First-principles data

Ru2CoCuAl8 [P4/mmm], Pd substituting for Ru (next to 8 Al and 2 Co), 1 in 8 | DFT-PBE | lattice constant a 6.018 Å | lattice parameter c 5.465 Å | mean distance between the dopant and its 10 nearest neighbours 2.566 Å | relative variation of the volume per atom 0.199 %
lithium manganese sulfide LiMnS₂ [R-3m] | DFT-PBE (remark: not the ground state) | lattice constant a 3.529 Å | lattice parameter c 18.09 Å | volumetric mass density 3.217 g/cm3 | average nearest-neighbor distance ⟨dNN⟩ 2.497 Å | shortest interatomic distance 2.456 Å
hafnium(III) nitride [P6₃/mmc], point defect S_{N}, biaxial ε∥ = -3% on (0001), doping level 1/18 | DFT-PBE | lattice constant a 3.056 Å | lattice parameter c 5.629 Å | mean distance between the dopant and its 6 nearest neighbours 2.382 Å | relative variation of the volume per atom 1.706 %
WZrSeTe₃ [P3m1], point defect Nb_{Zr}, 1 of 4 replaced | rev-vdW-DF2 | lattice constant a 3.629 Å | lattice parameter c 13.83 Å | mean distance between the dopant and its 6 nearest neighbours 2.720 Å | relative variation of the volume per atom -1.610 %
Zn5S4Se [Cm] | DFT-PBEsol | lattice constant a 6.626 Å | cell parameter along the b axis 3.825 Å | lattice parameter c 15.82 Å
copper, point defect Au_{Cu}, 1 of 27 replaced | DFT-PBEsol | lattice constant a 3.592 Å | mean distance between the dopant and its 12 nearest neighbours 2.586 Å | relative variation of the volume per atom 2.152 %
La4Mg3Zn [Im-3m] | DFT (r2SCAN) | lattice constant a 7.835 Å
tantalum trialuminide, (100)-oriented film, thickness ≈ 8 Å | DFT-PBE | lattice constant a 3.861 Å | cell parameter along the b axis 8.573 Å | average nearest-neighbor distance ⟨dNN⟩ 2.715 Å | thickness excluding van der Waals radii 5.892 Å